DFT results

| compound | space group | case | theory | DOS within ~0.2 eV of EF [states/eV per atom] |
|---|---|---|---|---|
| ThNi | - | (100) film, about 14 Å thick, with La for the outermost Th | GGA-PBEsol | 1.046 |
| AlAuGa(110) surface | #99 | film thickness 6.5 Å | GGA-PBEsol | 0.373 |